Simulation summary

r²SCAN+rVV10//rev-vdW-DF2 gives Rh(acac)(CO)2 adsorbed on Rh(111) precovered with 5.1 C2H5 per nm² (1.57 nm² cell, acac: acetylacetonate) (remark: the same calculation in rev-vdW-DF2 missed its lab check on clean surfaces; the slab's lower magnetic state isn't used) an adsorption energy (negative if bound) of -2.23 eV and a change in adsorption energy from the clean surface (positive if weaker) of 1.72 eV. r²SCAN gives Cr dopant on the Ga sublattice at the As-core Lomer dislocation (pure edge) in gallium(III) arsenide (F-43m) (Burgers vector 1/2⟨110⟩, line along ⟨110⟩, glide plane (001), core structure: 5/7 ring, one defect per 16.0 Å of line) (remark: the crystal between the cell's cores is strongly sheared) a distance from Cr to its nearest atom (at the core, charge -1) of 2.54 Å, a Löwdin charge of Cr (at the core, charge -1) of 0.87 e, a Hirshfeld moment of Cr (at the core, charge -1) of 3.82 μB, a distance of its best site from the core's centre (charge -1) of 3.2 Å and an excess Voronoi volume of its best site in the clean core (charge -1) of 18.9 %. r²SCAN+rVV10 gives a loss peak (mostly the umbrella of CH3 bonded to Si) in the infrared difference spectrum (after less before, reacting groups only, field normal to the surface, 20 cm-1 line width) of the step O-SiMe3* + SiH(NMe2)3 → O-SiH(NMe2)2* + SiMe3(NMe2) (earlier: SiMe3(NMe2) binds at O-H and loses NMe2 as HNMe2) on α-cristobalite SiO2(101) with 4.9 single silanols per nm² (1.6 nm² cell) (remark: not checked against measurements; the product may have lower forms) an infrared intensity lost (per cell, as that of one line of the same height) of 12 km/mol. HSE06 on r²SCAN geometries predicts that an In atom (with a share of the trapped electrons; neighbours O at 2.12, 2.15, 2.18 and 2.44 Å; nearest metal In at 2.84 Å; 4.49 Å from the defect) at interstitial H (charge -1; as a hydroxyl; nearest metals Ga at 2.3 Å, Ga at 2.3 Å, Zn at 2.8 Å, Zn at 3.0 Å and In at 3.0 Å) in amorphous indium gallium zinc oxide with an atomic ratio of In:Ga:Zn = 1:2:1 (remark: such values missed their lab check, which had only other elements; a learned potential made the glass; metals trap two of the electrons, and in HSE06 such forms are almost never as stable as charge +1; includes a lasting rearrangement of the glass) has a quadrupole coupling C_Q of ¹¹⁵In of 416 MHz and a field-gradient asymmetry η of 0.08. r²SCAN+rVV10 gives wurtzite AlN co-doped with Zn (8.33% of cation sites) and Ti (8.33% of cation sites) ((0001) film, +3% biaxial strain, Al40Zn4Ti4N48 SQS cell, homogeneous polarization switching via the h-BN-like structure) a mean travel of the anions relative to the cations of 1.028 Å and an effective charge of an anion over its travel of -3.08 e. r²SCAN-D4//ωB97X-D3(BJ) predicts that the gas-phase dissociative ionization e⁻ + PtCl2(tmeda) → PtCl2⁺ + tmeda + 2 e⁻ (tmeda: tetramethylethylenediamine) (remark: not checked against measurements) has a thermochemical threshold energy at 0 K of 13.54 eV. RPBE//r²SCAN+rVV10 gives the reaction Cl(g) + H* → HCl(g) (abstraction by a radical) at a surface Si atom on H-covered 3C-SiC(001)-2×1 (1.52 nm² cell) (remark: not checked against measurements; the path is probably at a poor site) a reaction energy (from the separated reactants to the separated products) of -0.95 eV, a reaction energy (from the separated reactants to the adsorbed products, before desorption) of -1.00 eV and a desorption energy of the gaseous product of 0.05 eV. LAK on r²SCAN geometries gives 4H-SiC (P63mc) with Be on 2.78% of the C sites (1.3×10²¹ cm⁻³) (periodic array of neutral dopants, site beside 4 Si (quasi-cubic), at the undoped r2SCAN lattice, site symmetry 3m, no spin-orbit coupling) (remark: not checked against measurements; another form is close in energy, and other methods may prefer it) a shift of the conduction band edge on doping (aligned at the host's cores) of 0.119 eV, a spectral weight kept by the conduction band edge of 95 %, a share of the conduction band edge on Be of 0.9 % and a spin splitting of the conduction band edge (minority minus majority) of 0.054 eV. r²SCAN+rVV10 predicts that a 2-atom Nb cluster on W(110), with half a layer of O in threefold hollows (2×1) (lowest form found, including any reaction with the surface) (remark: it reacts with the surface, and a lower structure may well be missing) has a shortest Nb-Nb distance within the cluster of 2.91 Å, a shortest distance to a surface O atom of 1.88 Å, a net Bader charge on the cluster of 2.89 e, a net Hirshfeld spin moment on the cluster of 0.0 μB and an adhesion energy against the free cluster frozen in this shape (positive if bound) of 11.59 eV. HSE gives the complex formed by antisite Si on the Hf sublattice and a F atom occupying an O lattice site in zircon-type hafnium orthosilicate (charge +2, spin 1/2, about C1 symmetry, nucleus: Si with 5 O at 1.69 to 1.93 Å and 1 Si at 2.52 Å, part of the defect, 3.15 Å from the atom with the most spin) (remark: the isotropic part lacks core polarization) an isotropic ²⁹Si hyperfine coupling a of 0.98 MHz and an axial ²⁹Si hyperfine coupling b (A∥ = a + 2b) of -0.38 MHz. PBEsol on r²SCAN+rVV10 geometries predicts that ferroelectric orthorhombic (Pca2_1) Hf0.5Zr0.5O2(001) sandwiched between short-circuited Si-terminated CoSi2(001) electrodes (8 cation planes thick, ordered alloy, fluorite-type CoSi2 strained to fit the film, abrupt single-domain model, polarization counted from cubic fluorite, with 1/2 N added for each outermost cation at its top interface, polarized away from the top interface) (remark: not checked against measurements; the electrode is strained by up to 5.1%) has a shift of the top interface's electron barrier from the stoichiometric interface's of -0.29 eV. r²SCAN on HSE06 geometries gives a Hg atom occupying a Zr lattice site in m-zirconium oxide (charge -1, spin 1/2, about C1 symmetry, nucleus: O with 2 Zr at 2.01 to 2.10 Å and 1 Hg at 2.12 Å, 2.69 Å from the atom with the most spin) (remark: this charge is never the stable one; in a test radical the isotropic part was over 25% off the all-electron value) an isotropic ¹⁷O hyperfine coupling a of -57.0 MHz and an axial ¹⁷O hyperfine coupling b (A∥ = a + 2b) of -31.8 MHz. r²SCAN gives a vacant O site with F introduced at the defect near the boundary between Al2O3 and (001)-oriented Ge (d = 0.4 Å from interface 1 (upper Ge(001)/a-Al2O3 interface) into amorphous Al2O3) (remark: one site in one model; includes a wider rearrangement of the stack; its depth differs with its charge; not checked against measurements) a binding energy (positive if bound) relative to a free F atom (Fermi level at the CBM of Ge) of 4.73 eV. LC-ωPBE-D3(BJ)/SMD//B3LYP-D4 predicts that the aqueous oxidation of the Ge-Ge bond of GeH2(OH)-GeH3 (a cluster model of germanium) by H2O2 with HCl (3 further explicit waters, etchant at 1 mol/L, its parts already together, multistep oxidation) (remark: this method missed its lab check; the change with temperature is unreliable; ωB97M-V's barriers for Ge and SiGe are far above those from measured etch rates) has a log10 of the Eyring rate per bond in s⁻¹ (80 °C, 1 mol/L of preassociated etchant) of -9.0. DD-PBE0 on HSE06 geometries gives Ta on Hf's site next to Zr on Hf's site in monoclinic HfO2 (P21/c) (charge -1, spin 1, about C1 symmetry, nucleus: Hf with 7 O at 2.06 to 2.25 Å, 3.39 Å from the atom with the most spin) a net spin on the atom (in its Voronoi cell) of 0.013 electrons. HSE predicts that the complex formed by an Y atom occupying a Zr lattice site and a Ti atom occupying a Hf lattice site in HZO (Pc) (polar orthorhombic phase, Hf and Zr in alternate (001) planes, charge 0, spin 1/2, about C1 symmetry, nucleus: O with 2 Hf at 2.07 to 2.12 Å, 1 Zr at 2.21 Å and 1 Y at 3.02 Å, 2.78 Å from the atom with the most spin) (remark: a lower, rearranged state exists) has an isotropic ¹⁷O hyperfine coupling a of -4.73 MHz, an axial ¹⁷O hyperfine coupling b (A∥ = a + 2b) of -4.52 MHz, a quadrupole coupling eQVzz/h of ¹⁷O of 0.96 MHz, a field-gradient asymmetry η of 0.60, a net spin on the atom (in its Voronoi cell) of 0.025 electrons and a net s spin on the atom (in its PAW sphere) of 0.001 electrons. HSE gives an O vacancy near the interface of Al2O3 on Si(001) (0.5 Å into the amorphous Al2O3 from interface 2, the lower (001) face of Si against Al2O3, at a site bonded to 1 Al + 1 Si) (remark: one site in one model; a metastable level; includes a wider rearrangement of the stack; not converged with the cell's size; a lower structure may be missing; this method missed its lab check) a transition level above valence band of Si (+2/+1) of 0.52 eV, a transition level below conduction band of Si (+2/+1) of 0.61 eV, a transition level above valence band of amorphous Al2O3 (+2/+1) of 3.90 eV and a transition level below conduction band of amorphous Al2O3 (+2/+1) of 1.54 eV. r²SCAN on r²SCAN+rVV10 geometries gives a surface O atom (bonded to H and Zn; accepting an H bond from O; 0.6 Å above the adsorbate-free surface's top heavy atom) beside intact adsorbed Si2H6 on hydroxylated w-ZnO(0001) with a bridging OH coverage of 5.6 nm⁻² (0.92 nm⁻² coverage) (remark: the slab has an unscreened polarization field; at best metastable, as a reacted form is lower; a bond of the surface opens) a Bader charge of O (ground state) of -1.30 e and a Bader charge of O (with the core hole, counting its charge) of -0.80 e. rev-vdW-DF2//r²SCAN+rVV10 predicts that the etch step (*Si)GeCl3 + *Ge-Cl → *Si + *Ge + GeCl4(g) (GeCl4 leaving, with a neighbour's Cl; once the site has reacted with 2 Cl2) on (2×1) Si0.5Ge0.5(100) with one chlorine atom chemisorbed on each atom of the surface dimers (at the Ge that starts bonded to Cl at 2.18, Cl at 2.18, Cl at 2.19, Cl at 2.78 and Si at 2.53 Å, whose 2.53 Å bond breaks, 1.22 nm² cell) (remark: not checked against measurements; includes the strain of a crowded layer; may include the relief of strain in an etched pit; one random arrangement of the alloy) has a reaction energy (to the adsorbed products, before desorption) of -0.90 eV. r²SCAN+rVV10 gives one triplet O2 molecule in amorphous-phase Y2O3 (at one cell's bottleneck, in a ring of 4 Y and 4 O atoms, centred 1.74 Å from the nearest atom of the undisturbed glass, closest contact O to O 2.08 Å, at the transition state) (remark: a learned potential made the glass; the search can miss sites where the gas takes an electron or reacts; for the intact gas, which may also react with the glass; the gas is partly an ion, which semilocal DFT favours; some of the gas's spin passes to the glass; the barrier is only a lower bound for its path) a Bader charge of the molecule of -0.76 e, a share of the free molecule's spin that stays on it of 0.57, a bond length in the molecule of 1.349 Å, a largest displacement of an atom of the glass of 0.45 Å and a strain energy of the glass of 0.97 eV. TASK on r²SCAN geometries gives crystalline Si3Ge (P-4m2) with 7.5×10²⁰ cm⁻³ of Be impurities at 2.08% Si-site occupancy (ordered alloy host, neutral periodic dopants, site surrounded by 2 Si and 2 Ge, undoped r2SCAN lattice kept, Wyckoff site symmetry mm2, no SOC) (remark: the same calculation in HSE06 missed its lab check; another form is close in energy, and other methods may prefer it) a calculated change in the band gap (undoped host with as many holes in jellium) of 0.034 eV, an optical effective mass (undoped host with as many holes in jellium) of 0.346 m_e and a unscreened plasma energy (undoped host with as many holes in jellium) of 2.45 eV. HSE gives O vacancy decorated with 2 F atoms near the amorphous HfO2/amorphous Al2O3 interface (a-Al2O3 side of interface 1, d = 0.1 Å) (remark: one site in one model; its depth differs with its charge; this method missed its lab check) an isotropic O-17 hyperfine coupling of the atom with the most spin (charge state +1) of -43.5 MHz. harmonic transition-state theory on r²SCAN+rVV10//rev-vdW-DF2 gives the surface reaction SiHCl3_ad → SiCl3_ad + H_ad on Si-terminated TaSi2(10-12) in the presence of 17.7 coadsorbed Ta per nm² (lateral cell area: 1.53 nm²) (remark: the same calculation in rev-vdW-DF2 missed its lab check on clean surfaces' barriers; an adsorbed state may be short-lived; it may split as it lands; the layer has a lower arrangement that the search missed; the surface itself rearranges; the path may rise further; only an estimate, as no saddle converged; may be too fast, as any rise to the separated fragments isn't counted) a log10 of the forward rate constant in s⁻¹ (200 °C) of 9.7, a log10 of the forward rate constant in s⁻¹ (300 °C) of 10.1 and a log10 of the forward rate constant in s⁻¹ (400 °C) of 10.4. harmonic transition-state theory on rev-vdW-DF2 gives the reaction RhCl(CO)2* → RhCl(CO)* + CO* on Si-terminated MnP-type RhSi(011) (axes b < a < c) precovered with 7.6 I per nm² (lateral cell area: 1.58 nm²) (remark: this method missed its lab check on clean surfaces' barriers; the layer rearranges into a higher form than its reference, and a lower one may exist; may be too fast, as any rise to the separated fragments isn't counted) a log10 of the forward rate constant in s⁻¹ (200 °C) of -0.5, a log10 of the forward rate constant in s⁻¹ (300 °C) of 1.4, a log10 of the forward rate constant in s⁻¹ (400 °C) of 2.8 and a log10 of the reaction probability per collision from the gas (300 °C, if the layer doesn't block it) of -5.0.